Computed values

With LC-ωPBE-D3(BJ)/SMD//B3LYP-D4, we obtain for the aqueous cleavage of the Si-N bond of Si(NH2)3-NH2 (a cluster model of silicon nitride) by F⁻ (1 further explicit water, etchant at 1 mol/L, associative path) (remark: this method missed its lab check; the change with temperature is unreliable; with so few waters the barrier may be far off; ωB97M-V's Si-N barriers are far below those from measured etch rates) a log₁₀(k$_{TST}$/s⁻¹) per bond (80 °C, [etchant] = 1 M) of 1.6.

With LAK ΔSCF on r2SCAN geometries, we obtain for an O atom (of a hydroxyl; neighbours In at 2.08 Å (which has 5 O), Ga at 2.13 Å (5 O), In at 2.36 Å (6 O); H at 0.965 Å; 0.97 Å from the defect) at interstitial H (charge -1; as a hydroxyl; nearest metals Ga at 2.5 Å, Ga at 2.7 Å, In at 2.7 Å, In at 2.7 Å and Zn at 2.8 Å) in a-InGaZnO (In:Ga:Zn = 1:4:1) (remark: a learned potential made the glass; metals trap two of the electrons, and in HSE06 such forms are almost never as stable as charge +1; includes a lasting rearrangement of the glass; without the cell's charged background, about 0.2 eV higher per unit of positive charge) an O 1s core-level shift (CLS) from the mean O binding energy in the pristine film of 1.37 eV.

Calculations on the reaction Rh(C2H4)2(acac)* → Rh(CH3C(O)CHC(CH2)O)(C2H4)2* + H* on Rh(211) precovered with 4.5 Si per nm² (1.78 nm² cell, acac: acetylacetonate) with harmonic transition-state theory on rev-vdW-DF2 (remark: this method missed its lab check on clean surfaces' barriers; may be too fast, as any rise to the separated fragments isn't counted) yield a base-10 logarithm of the forward reaction rate constant in s⁻¹ at 200 °C of 8.1, a base-10 logarithm of the forward reaction rate constant in s⁻¹ at 300 °C of 9.0, a base-10 logarithm of the forward reaction rate constant in s⁻¹ at 400 °C of 9.6 and a log10 of the reactive sticking probability at 300 °C of 0.0.

Calculations on B on Al's site next to Ca on Al's site in wurtzite AlN [P63mc] (charge 0, spin 1/2, about Cs symmetry, nucleus: Al with 4 N at 1.88 to 1.90 Å, 4.59 Å from the atom with the most spin, mean of 2 alike) with HSE06 hybrid DFT (remark: the isotropic part lacks core polarization) yield an isotropic hyperfine parameter a for ²⁷Al of 3.23 MHz and a ²⁷Al anisotropic hyperfine constant b (A∥ = a + 2b) of 1.14 MHz.

With r2SCAN+rVV10 on rescaled rev-vdW-DF2 geometries, we obtain for subsurface S_i at the Si-terminated C49-TiSi$_{2}$(021) surface (axes a < c < b, 1.2 S atoms/nm², most stable site up to 2.37 Å deep) (remark: the same calculation in rev-vdW-DF2 missed its lab check on pure metals; the real surface would probably be partly covered by its own adatoms; a host atom moved far off its site; metastable, as a structure with a displaced host atom lies over 1 eV lower) an energy change on absorbing S from H$_{2}$S(g) and releasing H$_{2}$(g) (negative if energetically favourable) of 2.92 eV and an energy relative to the adsorbed state S* of 4.85 eV.

With PBEsol on r2SCAN geometries, we obtain for vacancy-assisted Re migration in RhAl (rhodium aluminide) [#221] (substituting for Al, as a complex with a vacant Al site) (remark: not checked against measurements) an impurity–vacancy binding energy (positive if attractive) of 0.08 eV.

With PBE0-D3(BJ) on r2SCAN+rVV10 geometries, we obtain for the reaction Si-O + HCl → Si-Cl + H-O of one molecule with one Si-O bond in borophosphosilicate glass (BPSG) with 3 B and 2 P atoms per 14 Si atoms (Si$_{28}$B$_{6}$P$_{4}$O$_{75}$ cell) (single 1.61 Å bond picked for low TS energy, attacked Si 4-fold coordinated by O, leaving O 2-fold coordinated by Si, bond angle at that O 140°) (remark: the glass is a bond-switching model; the attacked bond doesn't fully break) a theoretical Γ–Γ gap of the periodic cell in the product configuration of 6.68 eV.

Calculations on a near-interface Ge vacancy, SiO$_{2}$ on relaxed (001) Si$_{0.25}$Ge$_{0.75}$ (6.1 Å from interface 2 on the Si$_{0.25}$Ge$_{0.75}$ side, at a site with 3 Ge and 1 Si nearest neighbours) with HSE06 hybrid DFT (remark: one site in one model; a nearby site is lower; a lower state of another sort isn't counted; this method missed its lab check) yield a position of the vertical -1 → -2 level above the top of the valence band of Si$_{0.25}$Ge$_{0.75}$ of 0.72 eV, a relaxation energy after the vertical transition from charge -1 to -2 of 0.11 eV, a position of the vertical -2 → -1 level above the top of the valence band of Si$_{0.25}$Ge$_{0.75}$ of 0.41 eV, a relaxation energy after the vertical transition from charge -2 to -1 of 0.20 eV and a configuration coordinate displacement ΔQ for the -1/-2 transition of 6.7 amu^½ Å.

Calculations on an O atom (bonded to 2 In and 1 Zn; to 3 In and 1 Zn without the defect; 3.59 Å from the defect) at interstitial H (charge -1; as a hydroxyl; nearest metals In at 2.5 Å, In at 2.6 Å, In at 2.7 Å, In at 2.7 Å and In at 3.0 Å) in a-InGaZnO (In:Ga:Zn = 10:1:1) with r2SCAN meta-GGA (remark: such values missed their lab check; a learned potential made the glass; it may ionize in a larger cell; metals trap two of the electrons, and in HSE06 such forms are almost never as stable as charge +1; includes a lasting rearrangement of the glass) yield a nuclear quadrupole coupling constant C_Q of ¹⁷O of 1.76 MHz and a quadrupole asymmetry parameter η of 0.79.

Calculations on the etch step *PH + HF(g) → F (on 1 Ga) + *PH-H (HF splitting its H-F bond; once the site has reacted with 1 HF) on bare GaP(110) surface (surface unit cell of 1.25 nm²) with transition-state theory on ωB97M-V//r2SCAN+rVV10 (remark: not checked against measurements; a higher saddle may lie on the way) yield a log10 of the gas-surface reaction rate per open site in s⁻¹ at 1 Torr and 250 °C, gas phase as the initial state of -0.4, a log10 of the gas-surface reaction rate per open site in s⁻¹ at 1 Torr and 600 °C, gas phase as the initial state of 0.9, a log10 of the first-order rate constant in s⁻¹ for reaction of the adsorbed reactant at 25 °C of -9.5, a log10 of the first-order rate constant in s⁻¹ for reaction of the adsorbed reactant at 250 °C of 0.2 and a log10 of the first-order rate constant in s⁻¹ for reaction of the adsorbed reactant at 600 °C of 5.5.

With r2SCAN+rVV10//rev-vdW-DF2, we obtain for SiH$_{2}$I adsorbate on tetragonal MoSi$_{2}$(112) (Si termination) precovered with N(CH$_{3}$)$_{2}$ at 4.0 nm⁻² (1.24 nm² surface supercell) (remark: the same calculation in rev-vdW-DF2 missed its lab check on clean surfaces) a formation energy referenced to gas-phase SiH$_{4}$, HI and H$_{2}$ of -1.29 eV and a shift in adsorption energy vs. the clean surface (positive if weaker) of 0.53 eV.

Calculations on a shorted capacitor of wurtzite Al0.67Sc0.33N (0001) on Mo(110) and under W(110) (8 cation planes thick, ordered alloy with zigzag chains of the rarer cation, bcc Mo and bcc W strained to fit the film, abrupt single-domain model) with RPBE on r2SCAN+rVV10 geometries (remark: not checked against measurements) yield a change in mean electron barrier of both interfaces on polarization reversal (P$_{up}$ − P$_{down}$) of 0.11 eV and an energy of the up-polarized state relative to the down-polarized state of -0.21 J/m².

Calculations on an In atom (bonded to 5 O and 1 H; to 6 O without the defect; 2.02 Å from the defect) at interstitial H (charge -1; as H on metal; nearest metals Zn at 1.8 Å, In at 2.0 Å, In at 2.1 Å, Zn at 2.9 Å and Zn at 2.9 Å) in amorphous In-Zn-O with In:Zn = 1:2 with LAK on r2SCAN geometries (remark: such values missed their lab check, which had only other elements; a learned potential made the glass; usually not the lowest form at this charge; includes a lasting rearrangement of the glass) yield a ¹¹⁵In quadrupolar coupling constant C_Q of -181 MHz.

Calculations on layered hexagonal ZnS alloyed with Ca (8.33% of the cation sublattice), flat layers imposed (cell and ions relaxed to zero stress, single Zn$_{44}$Ca$_{4}$S$_{48}$ SQS cell) with r2SCAN+rVV10 yield an effective number of nearest neighbors of Zn of 3.4, an average bond distance of Zn to its bonded neighbors of 2.317 Å, an effective number of nearest neighbors of Ca of 4.8, an average bond distance of Ca to its bonded neighbors of 2.683 Å, an effective number of nearest neighbors of S of 3.5 and an average bond distance of S to its bonded neighbors of 2.335 Å.

Calculations on the H$_{3}$PO$_{4}$-promoted aqueous-phase hydrolysis of the Si-Ge linkage in the SiH(OH)$_{2}$-GeH$_{3}$ cluster representing SiGe (explicit solvation by 3 further H2O, 1 mol dm⁻³ etchant, by an associative mechanism) with PBE0-D3(BJ)/SMD//B3LYP-D4 (remark: this method missed its lab check; the change with temperature is unreliable; ωB97M-V's barriers for Ge and SiGe are far above those from measured etch rates) yield a log₁₀(k$_{TST}$/s⁻¹) per bond (80 °C, [etchant] = 1 M) of -0.9 and a log₁₀(k$_{TST}$/s⁻¹) per bond (160 °C, [etchant] = 1 M) of -0.3.

Calculations on the ligand transfer F* + HCl → Cl* + HF, which hands Cl to the added Zn atom (originally bonded to 5 F) on ZnF$_{2}$(110) carrying one additional ZnF$_{2}$ formula unit (surface unit cell of 1.65 nm²) with r2SCAN+rVV10 (remark: not checked against measurements) yield an E$_{ads}$ before reaction (negative = bound) of -0.69 eV, a reaction energy with products still adsorbed, relative to the separated reactants of -0.92 eV and an energy of the separated products relative to the separated reactants, in the most stable surface configuration found of -0.41 eV.

With PBEsol on HSE06 geometries, we obtain for a Mg$_{Ga}$-S$_{O}$ pair in β-gallium oxide [#12] (charge 0, spin 1/2, on the O site with 3 Ga at a mean 1.91 Å and the Ga site with 6 O at a mean 2.00 Å, about C1 symmetry, nucleus: Mg with 5 O at 1.97 to 2.14 Å and 1 S at 2.55 Å, part of the defect, 2.55 Å from the atom with the most spin) (remark: this charge is never the stable one) a magnesium-25 quadrupole coupling constant eQV_zz/h of 6.10 MHz and a spin-up minus spin-down electron count in the atom's Voronoi cell of 0.032 electrons.

With r2SCAN+rVV10, we obtain for the band of the C-H stretch of CH3 bonded to three Mo (the 3rd highest in wavenumber of 3 such; one mode per cell) at the reacting site after the step InMe3 → InMe2* + Me* on bare Mo(110) (1.1 nm² cell) (remark: the product may have lower forms) an average length of the bonds undergoing the stretching vibration of 1.128 Å and a bond-projected interatomic force constant in Cartesian coordinates of 21.3 eV/Å².

With binary-encounter-Bethe (BEB) theory on G0W0 levels//ωB97X-D3(BJ), we obtain for gaseous ZnEt(NMe2) (name: (dimethylamido)(ethyl)zinc) (remark: not checked against measurements) an electron energy at which the ionization cross section peaks of 78 eV.

Calculations on a Zn atom (bonded to 4 O; 3.12 Å from the defect) at interstitial H (charge -1; as H on metal; nearest metals Zn at 1.6 Å, Ga at 2.6 Å, Zn at 2.7 Å, Zn at 3.0 Å and Ga at 3.0 Å) in amorphous Ga-Zn-O with Ga:Zn = 1:5 with LAK on r2SCAN geometries (remark: such values missed their lab check; a learned potential made the glass; usually not the lowest form at this charge; includes a lasting rearrangement of the glass) yield a ⁶⁷Zn quadrupolar coupling constant C_Q of 21.0 MHz.

With rev-vdW-DF2//r2SCAN+rVV10, we obtain for the removal of one surface atom as H2O(g) on initially bare monoclinic WO3(001), after adsorbing 2.8 HF per nm² (1.08 nm² cell) (remark: not checked against measurements; an upper bound) a lowest-energy removal cost among the sites examined, any ligands taken off the surface of 1.11 eV.

Calculations on Hf$_{0.5}$Zr$_{0.5}$O$_{2}$:Ca,W (3.12 and 3.12 cat%, respectively) in the monoclinic P21/c phase (cell and ions relaxed to zero stress, single Hf$_{15}$Zr$_{15}$CaWO$_{64}$ SQS cell) with HSE06 on r2SCAN+rVV10 geometries (remark: not checked against measurements) yield a relative energy (polar Pca2_1 phase = 0) of -57.3 meV per formula unit.

Calculations on the aqueous reaction of HF with Si(NH$_{2}$)$_{2}$(OH)–NHSiH$_{3}$ (a molecular model of silicon nitride) to cleave the Si–N linkage (explicit solvation by 2 further H2O, 1 mol dm⁻³ etchant, by an associative mechanism) with ωB97M-V/SMD//B3LYP-D4 (remark: this method missed its lab check) yield a G(reactant complex) − G(separated reactants) at 25 °C of -1.5 kJ/mol, a G(TS1) − G(separated reactants) for Si–O formation at 25 °C of 15.7 kJ/mol, a ΔG(INT1, adduct) at 25 °C relative to separated reactants of -0.8 kJ/mol, a ΔG(separated reactants → adduct Int2) at 25 °C of -8.5 kJ/mol, a Gibbs free energy of the third intermediate (adduct) relative to the separated reactants at 25 °C of -35.0 kJ/mol and a Gibbs free energy of TS4 (Si–F bond formation) relative to the separated reactants at 25 °C of 2.1 kJ/mol.

With r2SCAN+rVV10, we obtain for the reaction Si-O + HBr → Si-Br + H-O of one molecule with one Si-O bond in organosilicate glass (SiCOH) with one methyl group to three Si (modelled as Si30C10O55H30) (at one 1.63 Å bond picked as typical, with the attacked Si bonded to 3 O and 1 C, and the leaving O to 2 Si at an angle of 144° to the bond) (remark: the glass is a bond-switching model; the attacked bond doesn't fully break; a higher saddle may lie on the way) a zero-point energy correction to the transition-state energy relative to the free gas and the empty glass of 0.12 eV.